DFT results

TiFeSi (P-62m)
functional: r2SCAN+rVV10
G: 102 GPa
Young modulus: 252 GPa

Na4Al3Ge3O12(NO2) (Cc)
functional: r²SCAN
EST (hole): 1.56 eV
self-trapped hole level depth: 3.20 eV

V3Te2 (I4/mmm), (001) surface
functional: r2SCAN+rVV10
work function: 4.0 eV

Lu3TaV7SiO24 (P1)
functional: HSE06
calculated minimum vertical gap between the valence and conduction bands: 2.53 eV
D_calc: 5.81 g/cm³
energy relative to competing phases: 117 meV/atom

Ba3O(TeO3)2 (P-1)
functional: r²SCAN
mean atomic volume: 21 A^3/atom

Sc3V11C12 (Cm)
functional: r²SCAN
net magnetic moment μ: 0.0 μB per atom

Zn2SbI (I-42d)
functional: r2SCAN+rVV10
mean atomic volume: 30 A^3/atom

Al2TaS6 (10-12) (P-31m)
functional: r2SCAN+D4
surface formation energy: 0.2 J m-2

SrCu2O4 (Pbcm)
functional: HSE06
mean atomic volume: 13 A^3/atom

ZnTiN2 (Pmc21), (010) surface
functional: r2SCAN+rVV10
surface formation energy: 1.0 J m-2

Mn3Pd (Pm-3n)
functional: r²SCAN
bulk modulus: 106 GPa

Al47PbSi16 (I4/mmm)
functional: GGA-PBEsol
D_calc: 3.14 g/cm³
energy relative to competing phases: 103 meV/atom
D(EF): 0.39 per eV per atom

V13In2 (P4/mmm)
functional: r²SCAN
surface energy weighted by Wulff facet area fractions: 1.23 J m-2
proportion of the equilibrium particle surface occupied by the dominant facet type: 59 %
elongation of the crystal's equilibrium form: 1

Fe2Co4PdPt8Al (P4/mmm)
functional: r²SCAN
calculated VBM–CBM gap: 0.0 eV

Y2ThSiON4 (Cmc21), (110) surface
functional: r²SCAN
surface formation energy: 1.1 J m-2

RhMo2O6 (P42/mnm)
functional: r²SCAN
mean atomic volume: 11 A^3/atom